First-principles data

DFT (r2SCAN) run on Zr3Nb5C4N4 (P1) finished: unit-cell parameter a = 3.116 Å, unit-cell parameter b = 6.264 Å, c = 9.943 Å
DFT (r2SCAN) run on orthorhombic WP2, Zn replacing W (ZnW), on 1 of 12 sublattice sites finished: unit-cell parameter a = 3.194 Å, unit-cell parameter b = 11.22 Å, c = 5.000 Å, ⟨d⟩ from the doped site to its 7 NNs = 2.587 Å, relative change in volume per atom = 1.027 %
DFT (r2SCAN) run on tin germanide (Sn2Ge5) (No. 8), P replacing Ge (PGe) (site 3 of 10), on 1 of 30 sublattice sites finished: unit-cell parameter a = 7.289 Å, unit-cell parameter b = 4.200 Å, c = 24.20 Å, ⟨d⟩ from the doped site to its 4 NNs = 2.546 Å, relative change in volume per atom = 0.052 %
DFT (r2SCAN) run on Cd2ZnSeTe2 (No. 156), S replacing Te (STe) (site 3 of 4), on 1 of 16 sublattice sites finished: unit-cell parameter a = 4.405 Å, c = 21.71 Å, ⟨d⟩ from the doped site to its 4 NNs = 2.565 Å, relative change in volume per atom = -1.405 %
DFT (r2SCAN) run on yttrium scandium aluminum nitride (Y2ScAlN4) (No. 12), La replacing Y (LaY), on 1 of 8 sublattice sites (remark: doubtful: the cells may differ in a second way, such as a distortion that only some of them made, so their differences needn't come from the stated change) finished: unit-cell parameter a = 10.83 Å, unit-cell parameter b = 3.283 Å, c = 5.872 Å, ⟨d⟩ from the doped site to its 6 NNs = 2.531 Å, relative change in volume per atom = 4.975 %
DFT (PBEsol) run on samarium cobalt antimonide (SmCoSb2) (No. 129) finished: unit-cell parameter a = 4.279 Å, c = 9.768 Å
DFT (r2SCAN) run on magnesium titanium tin carbide (MgTi4SnC2) (No. 187) finished: unit-cell parameter a = 3.135 Å, c = 14.30 Å
DFT (r2SCAN) run on magnesium mercury zinc sulfide (Mg2HgZnS4) (No. 156), In replacing Hg (InHg), on 1 of 4 sublattice sites finished: unit-cell parameter a = 4.005 Å, c = 13.20 Å, ⟨d⟩ from the doped site to its 4 NNs = 2.516 Å, relative change in volume per atom = 1.106 %